Computed values

Calculations on YbReMnSb2 (P3m1) (under 2 GPa) with GGA-PBE (remark: 4f moments left out) yield a density of states within about 0.2 eV of the Fermi level of 0.451 states/eV per atom, a spin polarisation near the Fermi level of 49.09 % and a largest spin moment on one atom of 2.479 μB.